DFT results

LDA run on perovskite SrZrO3, (111) film at +2% biaxial strain, space group P21/c, pseudocubic axes a ≤ b ≤ c, single domain at 0 K and fixed strain (remark: not checked against measurements) finished: relative permittivity normal to the film between −1 and +1 MV/cm = 33.8, out-of-plane induced polarization at 1 MV/cm = 2.90 μC cm⁻², dielectric energy storage density under a field of 1 MV/cm perpendicular to the film = 1.47 J/cm³
r2SCAN+rVV10 with PBEsol's Born charges and ε∞ run on Ruddlesden-Popper Ba3Zr2O7, stress-free, space group I4/mmm, the ideal Ruddlesden-Popper cell's axes a ≤ b, single domain at 0 K and fixed strain (remark: not checked against measurements; functionals give different space groups) finished: large-signal ε_r (E ∥ b, ±1 MV/cm) = 42.0, change in polarization along b on applying 1 MV/cm = 3.63 μC cm⁻², W_st (1 MV/cm, E ∥ b) = 1.78 J/cm³
r2SCAN+rVV10 with PBEsol's Born charges and ε∞ run on Be-doped rock-salt MgO (3 Be replacing Mg in 16 formula units), lowest-energy configuration found, relaxed at zero stress, space group Cm, pseudocubic axes a ≤ b ≤ c, single domain, clamped, 0 K (remark: not checked against measurements; r2SCAN+rVV10 misses the rise in permittivity seen in real (Be,Mg)O films) finished: effective k value along a over ±1 MV/cm = 9.15, induced polarization along the a axis at E = 1 MV/cm = 0.72 μC cm⁻², a-axis stored energy density U at 1 MV/cm = 0.36 J/cm³
LDA run on periodic stack of TiO2 and SiO2 (100) layers sharing one rutile lattice, cation planes per layer: 3/3, stress-free, SG P2/m, axes: ideal rutile, single domain, const. strain, T = 0 K (remark: the same calculation in r2SCAN+rVV10 missed its lab check; undoped rutile TiO2 comes out much too soft) finished: out-of-plane ε_r between E = ±1 MV/cm = 22.1, dielectric polarisation induced along the layer normal by a 1 MV cm⁻¹ field = 1.87 μC cm⁻², energy storage density at 1 MV/cm perpendicular to the layers = 0.94 J/cm³